Calculated properties

compound, space group, method, result
Y2CTe, R-3m, r2SCAN+rVV10, net spin moment 0.00 μ_B/atom
SrS2O6, "R-3m, No. 166", G0W0 from r2SCAN (with r2SCAN's spin-orbit coupling added), calculated direct QP gap (G₀W₀+SOC) 8.16 eV; smallest vertical gap minus band gap by single-shot GW including spin-orbit effects 0.04 eV